Computed values

Q: What does r2SCAN+rVV10 give for a trigonal tantalum hemicarbide (0001)/tetragonal bismuth oxyfluoride (001) stack?
A: The d$_{min}$ (film–substrate) is 2.18 Å and the dipole potential step across the interface is 1.33 eV.

Q: What does r2SCAN+rVV10 with HSE06 band edges give for the cubic lanthanum oxide (110)/orthorhombic gadolinium scandate (001) heterointerface (remark: 4f levels left out)?
A: The valence band offset (La$_2$O$_3$ relative to GdScO$_3$) is -0.0175 eV and the conduction band offset (La$_2$O$_3$ relative to GdScO$_3$) is -1.39 eV.

Task: estimate the r2SCAN+rVV10 with HSE06 band edges result for a film of hexagonal Hf$_5$Si$_3$ (10-11) on chalcopyrite silver gallium telluride (101) (remark: this method failed a lab check: a barrier's change between two metals on one substrate).
Answer: n-type barrier height 0.510 eV and p-type barrier height 0.548 eV

Q: What does r²SCAN give for an AlW gate on a-Al$_2$O$_3$ (remark: a learned potential made the glass)?
A: The Φ$_m$,vac (separated metal slab) is 4.22 eV and the W$_{sep}$ (unrelaxed) is 1.69 J/m2.

Task: estimate the r2SCAN+rVV10 result for a palladium ditelluride contact to 1L WSSe (S side down).
Answer: W$_{ad}$ (unrelaxed) 0.283 J/m2, interlayer spacing at the contact 3.44 Å, work function Φ of the contact 4.80 eV and vacuum level shift on adding the 2D layer -0.683 eV

Task: estimate the r2SCAN+rVV10 result for a tetragonal Zr$_3$GeO$_8$ (101)/tetragonal Ga$_2$AsP (100) [zincblende (110)] stack.
Answer: work of separation 1.07 J/m2, d$_{min}$ (film–substrate) 1.97 Å and dipole potential step across the interface -1.34 eV

Q: What does r2SCAN+rVV10 give for a B2 NdZn (100)/tetragonal Zr$_3$GeO$_8$ (001) stack?
A: The d$_{min}$ (film–substrate) is 2.37 Å and the dipole potential step across the interface is -0.309 eV.

Q: What does r2SCAN+rVV10 give for a monoclinic niobium triselenide (10-2)/rhombohedral RbNdS$_2$ (0001) stack (remark: this method failed a lab check: work of separation)?
A: The work of separation is 0.259 J/m2.

Q: What does a dielectric-dependent hybrid + SOC give for the junction between β-Ga2O3 and β-Ga1.25Al0.75O3 on a (−201) β-Ga1.25Al0.75O3 substrate?
A: The conduction band offset (β-Ga1.25Al0.75O3 relative to β-Ga2O3) is 0.597 eV, the theoretical band gap of β-Ga$_2$O$_3$ is 5.21 eV and the theoretical band gap of β-Ga1.25Al0.75O3 is 5.95 eV.

Task: estimate the r2SCAN+rVV10 with HSE06 band edges result for the hexagonal boron nitride (0001)/orthorhombic cesium peroxide (010) heterointerface, fit 2.
Answer: valence band offset (BN relative to CsO) -2.90 eV and conduction band offset (BN relative to CsO) -0.608 eV

Q: What does r2SCAN+rVV10 with HSE06 band edges give for the tin (100)/magnesium tungstate (−111) (wolframite structure) interface?
A: The n-type barrier height is 0.475 eV.

Task: estimate the r2SCAN+rVV10 result for a hexagonal cobalt (10-11)/orthorhombic yttrium orthoaluminate (110) stack.
Answer: d$_{min}$ (film–substrate) 1.91 Å and dipole potential step across the interface 1.07 eV